At the r2SCAN ΔSCF level, the vacancy–Cl complex (V_Al–Cl_O) in α-Al2O3 (space group R-3c, #167) (charge -2, atom: Cl with 3 Al at 2.17 to 2.31 Å and 7 O at 2.69 to 2.78 Å, part of the defect) (remark: such values missed their lab check, which had only other elements) shows a Cl 2p core-level binding energy shift relative to substitutional Cl on the O site in charge state +1 of -2.52 eV, an initial-state contribution to the Cl 2p core-level shift relative to substitutional Cl on the O site in charge state +1 of -2.47 eV and a core-hole screening contribution to the Cl 2p binding-energy shift with respect to substitutional Cl_O with charge +1 of -0.05 eV.

According to HSE06 ΔSCF on r2SCAN geometries, the vacancy–Cl complex (V_Si–Cl_C) in 4H-SiC (space group P6_3mc, #186) (4H polytype, charge -1, on the Si site with 4 C at 1.88 to 1.89 Å and the C site with 4 Si at 1.88 to 1.90 Å, atom: Cl with 3 Si at 2.26 to 2.30 Å, part of the defect) (remark: such values missed their lab check, which had only other elements) has a Cl 2p core-level binding energy shift relative to substitutional Cl on the C site in charge state +3 of -2.21 eV.

According to r2SCAN ΔSCF, the Cl–C complex (Cl_i–C_Si) in diamond cubic Si (space group Fd-3m, #227) (charge +1, atom: Cl with 3 Si at 2.13 to 2.76 Å, part of the defect) (remark: such values missed their lab check, which had only other elements; one k-point can split like atoms by about 0.3 eV) has a Cl 2p core-level binding energy shift relative to interstitial Cl in charge state +1 of 0.08 eV, a Cl 2p BE shift due to initial-state effects, relative to the Cl_i defect at q = +1 of 0.06 eV and a final-state component of the Cl 2p CLS (vs. Cl_i with q = +1) of 0.02 eV.

At the HSE06 ΔSCF on r2SCAN geometries level, Cl on Se's site next to a vacancy of Se in 2H-WSe2 (space group P63/mmc) (2H polytype, at the measured lattice, charge -1, atom: Cl with 3 W at 2.43 to 2.45 Å, part of the defect) (remark: such values missed their lab check, which had only other elements) shows a Cl 2p core-level binding energy shift relative to substitutional Cl on the Se site in charge state +1 of -1.05 eV.

According to PBEsol ΔSCF on r2SCAN geometries, the F–Cl complex (F_O–Cl_O) in baddeleyite (ZrO2) (charge +2, on the O site with 3 Zr at 2.05 to 2.16 Å, atom: Cl with 5 Zr at 2.44 to 3.29 Å, 8 O at 2.64 to 3.03 Å and 1 F at 2.71 Å, part of the defect) (remark: such values missed their lab check, which had only other elements) has a Cl 2p core-level binding energy shift relative to substitutional Cl on the O site in charge state +1 of 0.18 eV.